crystal & symmetry & functional & m$_{e}$* [m₀] \\
\hline
AgCu3O4 & P42/m & DFT (r2SCAN) & 2.10 \\
monoclinic C$_{4}$H$_{7}$N$_{3}$O$_{5}$S & Cc, monoclinic & r2SCAN+rVV10 & 15.00 \\
CdZn2Se3 & Cc & r2SCAN+rVV10 & 0.12 \\
tetragonal SrCaYBiO$_{6}$ & P$\bar{4}$n2, tetragonal & DFT (r2SCAN) & 0.57 \\
rhombohedral Y$_{3}$CmZr$_{4}$O$_{14}$ & R$\bar{3}$m, rhombohedral & DFT (r2SCAN) & 0.74 \\
monoclinic Sr$_{4}$GeI$_{4}$ & C2/m, monoclinic & r2SCAN+rVV10 & 0.44 \\
orthorhombic KCuZnS$_{2}$ & Cmme, orthorhombic & DFT (r2SCAN) & 0.43 \\
monoclinic Ba$_{2}$Zn$_{2}$(PO$_{4}$)$_{2}$(TeO$_{3}$) & P2$_{1}$/c, monoclinic & DFT (r2SCAN) & 13.00 \\
Li3Ti2V2O8 & C2/m & r2SCAN+U & 1.70 \\
rhombohedral KTl$_{2}$SbCl$_{6}$ & R3, rhombohedral & r2SCAN+rVV10 & 1.40 \\
InPSe3S & P1 & r2SCAN+rVV10 & 0.91 \\
orthorhombic Tm$_{2}$S$_{2}$ICl & Pmm2, orthorhombic & r2SCAN+rVV10 & 0.69 \\
tetragonal CuGa$_{5}$Te$_{8}$ & P$\bar{4}$2m, tetragonal & r2SCAN+rVV10 & 0.33 \\
rhombohedral PbCd$_{2}$NpO$_{6}$ & R3, rhombohedral & DFT (r2SCAN) & 6.20 \\
CoPaUS4 & P-1 & DFT (r2SCAN) & 7.70 \\
hexagonal BaZnOTe & P6$_{3}$mc, hexagonal & r2SCAN+rVV10 & 0.20 \\
cubic RbBaHgBi & F$\bar{4}$3m, cubic & r2SCAN+rVV10 & 0.20 \\
orthorhombic DyAgSe$_{2}$ & P2$_{1}$2$_{1}$2$_{1}$, orthorhombic & DFT (r2SCAN) & 0.87 \\
monoclinic NaSnO(AsO$_{4}$) & C2/c, monoclinic & DFT (r2SCAN) & 0.39 \\
GaCrF5 & Immm & r2SCAN+U & 1.50 \\
NaLi5F6 & C2/m & DFT (r2SCAN) & 0.81 \\
tetragonal MnGaMoO$_{6}$ & P4$_{2}$nm, tetragonal & r2SCAN+U & 2.80 \\
orthorhombic Nb$_{2}$O(PO$_{4}$)$_{2}$ & Cmce, orthorhombic & DFT (r2SCAN) & 3.30 \\
monoclinic Li$_{3}$CuV$_{4}$O$_{12}$ & C2, monoclinic & DFT (r2SCAN) & 3.50 \\